Calculations on ordered Si0.75Sn0.25 (space group P-4m2) with GFN1-xTB (tight binding) (remark: without LO-TO splitting) yield a maximum zone-center phonon frequency (no LO-TO splitting) of 455 cm^-1.
Calculations on BeSc2P2Se (space group P-6m2) with DFT-PBEsol yield an electron band mass of 0.59 m_e.
Calculations on beta-disodium disulfide (space group P63/mmc) (under an applied pressure of 6 GPa) with DFT-r2SCAN (remark: doubtful) yield a hole effective mass mh* harmonically averaged over directions of 0.920 m_e.
Calculations on ZrTi3O8 (space group C222) (-1.5% biaxial strain in the (010) plane) with DFT-PBE yield a computed Eg (direct) of 2.450 eV.
With DFT-PBEsol, we obtain for ZrTa2C3 (space group P-3m1) a mean density of states in a window of roughly ±0.4 eV centred on EF of 0.288 states/eV per atom.
With revPBE, we obtain for a sheet of ZrMoSe4 a WF of 5.48 eV.
Calculations on MgCuAl4O8 (space group F-43m) with SevenNet-l3i5 (machine-learned potential) yield a bulk modulus B0 of 194 GPa.
Calculations on CsTe2O6 (space group R-3m) (-1% biaxial strain in the (11-20) plane) with DFT-PBEsol (remark: doubtful: the cells may differ in a second way, such as a distortion that only some of them made, so their differences needn't come from the stated change) yield a mean density of states in a window of roughly ±0.4 eV centred on EF of 0.070 states/eV per atom, a total energy per atom referenced to zero strain of 5.464 meV per atom and a ⟨σ∥⟩ (tension positive) of -1.799 GPa.
With MEAM (force field), we obtain for Ni5Pd3 (space group I4/mmm) (+1% isotropic strain within the (001) plane) a total energy per atom referenced to zero strain of 1.521 meV per atom and a ⟨σ∥⟩ (tension positive) of 1.893 GPa.
Calculations on InGa2Al3As6 (space group Cm) (-1.5% isotropic strain within the (001) plane) with HSE06@PBE yield a computed Eg (direct) of 1.410 eV.
With DFT-r2SCAN, we obtain for La2CrNiO6 (space group Fm-3m) a mean density of states in a window of roughly ±0.2 eV centred on EF of 0.644 states/eV per atom, a spin polarization around the Fermi energy of 100 % and a largest on-site spin moment of 2.402 μB.
With DFT-PBEsol, we obtain for ordered Sn0.5Si0.5O2 (space group Pmmm) (under an applied pressure of 5 GPa) a volume of 9.9 A^3/atom.
Calculations on GaBP2 (space group R3m) (under an applied pressure of 4.5 GPa) with DFT-PBEsol yield a lattice constant a of 3.460 Å, a unit-cell edge length c of 17.41 Å, a D_calc of 3.932 g/cm^3, an average nearest-neighbour interatomic distance of 2.046 Å and a Ga-site bond length averaged over the 4 nearest neighbours of 2.244 Å.
Calculations on Sr2TiRuO6 (space group P4/mmm) (-1.5% uniaxial strain along [100]) with SevenNet-l3i5 (machine-learned potential) yield a volume of 12.3 A^3/atom.
With DFT-PBEsol, we obtain for ScCdInO4 (space group R3m) (under an applied pressure of 7.5 GPa) a volume of 13.1 A^3/atom.
With Tersoff (force field), we obtain for Si9C (space group Imm2) a volume of 17.6 A^3/atom.
With PET-MAD-S 1.6 (machine-learned potential), we obtain for LaYP2 (space group P4/mmm) a volume of 25.4 A^3/atom.
Calculations on InAlPAs (space group P3m1) (-1% isotropic strain within the (0001) plane) with DFT-PBEsol yield a volume of 23.8 A^3/atom.
With SevenNet-0 (machine-learned potential), we obtain for InGaAlP3 (space group Cm) a bulk modulus B0 of 73 GPa.
With PW91, we obtain for Ba2AlVSe6 (space group P4/mmm) a mean density of states in a window of roughly ±0.2 eV centred on EF of 0.736 states/eV per atom.
With PBE+D3(BJ), we obtain for HfPtS2Se2 (space group Pm) (+4.5% [010]/[100] shear strain) (remark: without LO-TO splitting) a maximum zone-center phonon frequency (no LO-TO splitting) of 329 cm^-1.
With DFT (LDA), we obtain for KMgSb (space group P4/nmm) (-1% isotropic strain within the (001) plane) a computed energy band gap of 1.34 eV.
Calculations on ordered CdS0.5Te0.5 (space group Cm) (ε_biax = +3% in the (010) plane, all other strains zero) with Stillinger-Weber (force field) yield a total energy per atom referenced to zero strain of 18.88 meV per atom and a ⟨σ∥⟩ (tension positive) of 3.293 GPa.
Calculations on TaPbS2 (space group P63/mmc) (-2.4% biaxial strain in the (0001) plane) with DFT-PBE yield a (0001) out-of-plane strain of 0.738 %.